Simulation summary

The reaction O-H* + MoOF4 → O-MoOF3* + HF on OH-covered Cu2O(100) (5.6 bridging OH per nm²), a model for native Cu oxide (surface cell area 1.43 nm²) was studied in r2SCAN+rVV10 (remark: not checked against measurements), where its reaction energy from the separated reactants to the adsorbed products equals -1.53 eV, its reaction energy including product desorption, relative to the separated reactants equals -0.96 eV and its ΔE_des (gaseous product) equals 0.57 eV.

adsorbed CH3NCH2 on N/Ti-terminated TiN(100) was studied in detailed balance with unit sticking on optB88-vdW//rev-vdW-DF2 (remark: the same calculation in rev-vdW-DF2 missed its lab check on binding energies), where its log10 of the rate constant for desorption in s⁻¹ at 200 °C equals 5.4, its log10 of the rate constant for desorption in s⁻¹ at 300 °C equals 7.3 and its log10 of the rate constant for desorption in s⁻¹ at 400 °C equals 8.6.

The reaction Si-H* + Si3H8 → Si-SiH3* + SiH3(SiH3) on Si(100)-(2×1) with H-Si-Si-H surface dimers (one H per dimer atom) (surface cell area 1.18 nm²) was studied in r2SCAN+rVV10, where its length of the new Si-Si bond in the product equals 2.34 Å.

Ag on Si's site in β-Si3N4 (space group P63/m) was studied in r2SCAN with HSE06 band edges, where its q_max (stable charge states) equals 1 e and its minimum stable charge q_min equals -3 e.

Within B2GP-PLYP-D3(BJ)//ωB97X-D3(BJ), the gas-phase dissociative electron attachment e⁻ + TiCp → Ti + Cp⁻ (remark: not checked against measurements; a ground state's spin is unsure) is found to have a thermochemical onset at 0 K of 1.66 eV.

gaseous WO(NMe2) (name: (dimethylamido)oxotungsten) was studied in ωB97M-V without VV10//ωB97X-D3(BJ), where its dipole moment μ equals 4.76 D.

The reaction RuO4 → RuO4* (between the inhibitors) at a full inhibitor layer of trichloro(propyl)silane (bound by Si(nPr)Cl3 → SiC3H7Cl2* + Cl*; 2.0 per nm²) on bare Cu(111) surface (surface cell area 1.48 nm²) was studied in optB88-vdW//r2SCAN+rVV10 (remark: not checked against measurements; the inhibitors move aside, over an unknown barrier; the top may be a constrained point on the way into the layer), where its ΔE‡ relative to the separated reactants equals -0.41 eV and its reaction barrier from the adsorbed state equals 0.27 eV.

the gas-phase reaction TeCl(NHMe) → TeCl + NHMe was studied in a collision-limit estimate on PBE0-D3(BJ) (remark: not checked against measurements; spin-orbit coupling is treated only roughly), where its log10 of an upper bound on the high-pressure rate constant in s⁻¹ at 200 °C equals -5.2, its log10 of an upper bound on the high-pressure rate constant in s⁻¹ at 300 °C equals -1.2 and its log10 of an upper bound on the high-pressure rate constant in s⁻¹ at 400 °C equals 1.6.

Within ωB97M-V//ωB97X-D3(BJ), the gas-phase dissociative electron attachment e⁻ + MeCH=NH → CH3CHN⁻ + H (parent molecule: ethanimine) (remark: not checked against measurements) is found to have a thermochemical onset at 0 K of 3.22 eV.

Si on Al's site next to a vacancy of Al in α-Al2O3 (space group R-3c) (charge -2, atom: Si with 6 O at 1.76 to 1.87 Å, part of the defect) was studied in r²SCAN, where its ground-state partial charge on silicon from Bader analysis equals 3.22 e.

Within r2SCAN+rVV10, a free-standing (100) film of 8 cation layers cut from tetragonal (P42/nmc) HfO2 (indexed on a 3.6 × 3.6 × 5.2 Å cell, with 1 × (O replaced by 2 F) on each face per 37 Å² cell) (remark: not checked against measurements; it may have no barrier to the lower form; only metastable; the k-mesh can miss a band edge) is found to have an EA (bulk band edge, higher-vacuum-level surface) of 4.10 eV and an electron affinity from the bulk CBM at the surface with the lower vacuum level of 3.47 eV.

A freestanding 0.52 nm (100) film of tetragonal niobium monoarsenide (NbAs) (space group I4_1md) (3 monolayers, 300 K, transport along [001]) was studied in r²SCAN (remark: not checked against measurements; magnetic here, unlike the bulk, perhaps spuriously), where its Sharvin conductance per unit width with E_F shifted by -0.2 eV equals 1.48 G₀/nm, its Sharvin conductance per unit width with E_F shifted by -0.1 eV equals 1.54 G₀/nm, its Sharvin conductance per unit width with E_F shifted by +0.1 eV equals 1.15 G₀/nm and its Sharvin conductance per unit width with E_F shifted by +0.2 eV equals 1.48 G₀/nm.

bond cleavage in CH2NH2* to yield CH2* and NH2* on the Si-terminated TiSi(210) slab (bulk cell with b < c < a) was studied in RPBE//rev-vdW-DF2 (remark: not checked against measurements), where its surface reaction energy ΔE, each adsorbate in its own cell equals -0.52 eV.

Within optB88-vdW//rev-vdW-DF2, MoBr2* + H* → MoBr* + HBr* on Mo(111) (remark: this method puts whole depositions too far uphill) is found to have a surface reaction energy ΔE, each adsorbate in its own cell of 2.36 eV.

Hf0.5Zr0.5O2 (Pca2₁) doped with Ge at 18.8% of the cation sublattice (0 GPa, one Hf13Zr13Ge6O64 quasirandom supercell, lowest of the unconstrained ferroelectric switching paths found, 32 formula units) was studied in r2SCAN+rVV10 (remark: not checked against measurements; the polar phase is strongly distorted), where its ferroelectric switching barrier equals 113.9 meV per formula unit.

Within ωB97M-V//ωB97X-D3(BJ), the gas-phase dissociation TiCpBr2⁺ → TiCpBr⁺ + Br (remark: not checked against measurements) is found to have a dissociation energy D_0 of 2.59 eV.

The jump of one host Si atom into a neighboring Si vacancy in NiSi (space group Pnma) (3.16 Å jump with fractional vector -0.5, 0, 0.33) was studied in RPBE + a wind-force scattering model (remark: the same calculation in r2SCAN missed its lab check; its sign is often wrong in transition metals), where its electron-wind parameter K = ρZ_wind for I ∥ jump vector, counted negative when the wind drives the atom along the electron flow equals -41 μΩ cm.

Within rev-vdW-DF2, the band of the bend of H bonded to Ge and Si (the lower in wavenumber of 2 such; one mode per cell) at the reacting site after the step SiH3* → SiH* + H2(g) (at two bonded surface atoms (Ge-SiH3 and Ge-H)) on otherwise H-covered Ge(110) (1.4 nm² cell) (remark: not checked against measurements; the product may have lower forms) is found to have an IR intensity per cell from the dynamic dipole normal to the surface of 0.1 km/mol.

Within LAK on r2SCAN geometries, an H atom (of a hydroxyl; nearest O at 0.981 and 1.86 Å; its O has In at 2.15 Å (which has 6 O), In at 2.24 Å (6 O), In at 2.39 Å (5 O)) at interstitial H (charge +1; as a hydroxyl; nearest metals Ga at 2.6 Å, In at 2.6 Å, Ga at 2.7 Å, In at 2.8 Å and In at 3.0 Å) in amorphous phase of In-Ga-Zn-O with 2:3:1 cation stoichiometry (remark: such values missed their lab check, which had only other elements; a learned potential made the glass) is found to have a C_Q(²H) of 0.243 MHz and an electric field gradient asymmetry parameter of 0.03.

the (010) surface of β-Ga2O3, hydroxylated with 5.8 terminal and 5.8 bridging OH groups per nm², following replacement of 8.7 of these groups per nm² with fluorine atoms (1.37 nm² supercell) was studied in r2SCAN+rVV10 (remark: a rebuilt layer, which a real surface needn't reach), where its shift of the vacuum level from the unmodified surface, relative to the potential deep in the slab equals 1.70 eV.

Within r2SCAN-D4/SMD//B3LYP-D4, the wet-etch step in which aqueous OH⁻ breaks the Ge-Si bond of the SiGe cluster model Ge(OH)2F-SiH3 (3 extra explicit H2O, [etchant] = 1 M, associative pathway) (remark: this method missed its lab check; ωB97M-V's barriers for Ge and SiGe are far above those from measured etch rates) is found to have a ΔG‡(25 °C, largest rise from reactants or any earlier minimum) of 116.3 kJ mol⁻¹ and a log10 k (Eyring, per bond, k in s⁻¹, 25 °C, 1 M etchant) of -7.6.

Within r2SCAN with HSE06 band edges, a Na-for-C substitution in β-carborundum (at the chemical-potential limit giving the lowest formation energy, Δμ(Na) = -0.14 eV, Δμ(C) = -0.59 eV (elemental references)) (remark: not converged with the cell's size; an unsure finite-size correction; not checked against measurements) is found to have an E_f(q = +4, E_F = E_VBM) of 4.27 eV and an E_f(q = +3, E_F = E_VBM) of 4.13 eV.

Within HSE06 ΔSCF on r2SCAN+rVV10 geometries, a surface Zr atom (bonded to 6 O, and to N of the adsorbate; 1.0 Å below the adsorbate-free surface's top heavy atom) beside intact adsorbed SiMe2(NMe2)2 on bare monoclinic ZrO2(-111) (coverage 0.75 per nm²) (remark: its lab check passed, but had no case like this; its calibration, in a metal, may not carry over; less sure for a transition metal in a compound) is found to have a Zr 3d5/2 core-level binding energy (CLBE, from the surface's pre-adsorption vacuum level, aligned to one measured peak) of 186.94 eV.

cyclo[CH2CH2CH2CH2CH2CH2CH2CH2] on Al-terminated θ-CuAl2(001) was studied in rev-vdW-DF2 (remark: this method missed its lab check on binding energies), where its adsorption Gibbs free energy ΔG_ads(T, p) at T = 200 °C and p = 10 Pa, harmonic approximation equals 0.67 eV, its adsorption Gibbs free energy ΔG_ads(T, p) at T = 300 °C and p = 10 Pa, harmonic approximation equals 0.91 eV and its adsorption Gibbs free energy ΔG_ads(T, p) at T = 400 °C and p = 10 Pa, harmonic approximation equals 1.15 eV.

The reaction Y-O + H2O → Y-OH + H-O of one molecule with one Y-O bond in vitreous Y2Si2O7 (at one 2.26 Å bond picked for a low product, with the attacked Y bonded to 8 O, and the leaving O to 1 Si and 2 Y at angles of 98° and 141° to the bond) was studied in r2SCAN+rVV10 (remark: a learned potential made the glass; other bonds change too), where its zero-point correction ΔE_ZPE for the intact molecule adjacent to the bond before reaction (vs. isolated molecule and pristine glass) equals 0.13 eV.

monolayer WS2 on a polar monolayer of α-In2Se3-type Ga2S3 (2×2 on √3×√3 cells, rotated by 30°, the polar layer strained to fit, the polar layer's dipole away from WS2, which lies on its sixfold side) was studied in rev-vdW-DF2 (remark: not checked against measurements), where its binding energy between the layers equals 16.03 meV/Å², its interlayer distance between facing atomic planes equals 3.320 Å and its V(top vacuum) − V(bottom vacuum) equals -1.339 V.

an O vacancy with added 2 H near the interface of Si4O5N2 on Si(001) (within non-crystalline Si4O5N2, 0.3 Å from interface no. 1) was studied in HISS (remark: one site in one model; one charge is only metastable; the passivant doesn't stay bonded at the defect; the same calculation in HSE06 missed its lab check), where its (+2/0) charge transition level above the Si VBM equals -0.60 eV and its (+1/0) charge transition level above the Si VBM equals -1.47 eV.

Within r2SCAN-D4//ωB97X-D3(BJ), the gas-phase conversion of CuI to Cu(HCOO) via protonolysis by HCOOH with release of HI (remark: the same calculation in ωB97M-V missed its lab check on transition metals' reaction enthalpies) is found to have a ΔH_r(T = 298 K) of 83.7 kJ mol⁻¹.

Within PBEsol ΔSCF on HSE06 geometries, an O atom (bonded to 2 Si at 1.60 to 1.61 Å with an angle of 123°; 5.7 Å into the amorphous SiO2 from the interface) in a stack of (001)Ge/SiO2 structure (remark: atoms' shifts narrowly missed their lab check; one small model of the interface) is found to have an O 1s binding energy shift relative to the average inside the amorphous SiO2 of -0.06 eV, an O 1s BE shift due to initial-state effects, relative to the average BE inside the a-SiO2 layer of -0.14 eV and an O 1s final-state shift vs. the mean BE inside the a-SiO2 layer of 0.08 eV.

A C atom (in C2H5Al; bonded to 3 H and C) of the adsorbed product of the step N-H* + N-AlEt2* → (N)2AlEt* + C2H6 (earlier: AlEt3 monomer binds at N-H and loses Et as C2H6) on AlN (10-10) face with all top aluminum sites singly occupied by NH2 and all top nitrogen sites singly occupied by hydrogen (surface coverage 1.08 nm⁻²) was studied in PBEsol ΔSCF on r2SCAN+rVV10 geometries (remark: its lab check passed, but had no case like this; the product may have lower forms), where its C 1s core-level binding energy (CLBE, from the surface's pre-adsorption vacuum level, aligned to one measured peak) equals 289.05 eV.

A Ge-for-In substitution in cubic indium sesquioxide (In site with S6 symmetry, charge state +1, free-carrier scattering neglected) was studied in r2SCAN + T-matrix and Boltzmann transport (remark: this method missed its lab check on dopants that give free carriers; the defect's scattering is probably a little low), where its κ_ph (T = 300 K, n_def = 1 × 10¹⁷ cm⁻³) equals 13.4 W m⁻¹ K⁻¹, its lattice component of the thermal conductivity at room temperature with 1 × 10¹⁸ defects per cm³ equals 13.4 W m⁻¹ K⁻¹, its lattice thermal conductivity (LTC) with 1 × 10^19 defects/cm^3 at room temperature equals 13.4 W m⁻¹ K⁻¹, its k_ph (300 K, defect conc. 1e20 cm⁻³) equals 12.8 W m⁻¹ K⁻¹ and its phonon heat conductivity for 1 × 10²¹ defects per cubic centimeter at room temperature equals 10.0 W m⁻¹ K⁻¹.

wurtzite Al0.75Sc0.25N with 16.7% Y on the cation sublattice ((0001) layer biaxially strained by -2%, one Al28Sc12Y8N48 quasirandom cell, no configurational averaging) was studied in r2SCAN+rVV10, where its mean Z*_⊥(Al), perpendicular to c equals 2.64 e, its average cc component of the Born effective charge tensor of Al equals 2.71 e, its mean Z*_⊥(Y), perpendicular to c equals 3.26 e, its average cc component of the Born effective charge tensor of Y equals 3.34 e, its mean Z*_⊥(Sc), perpendicular to c equals 3.04 e and its average cc component of the Born effective charge tensor of Sc equals 3.25 e.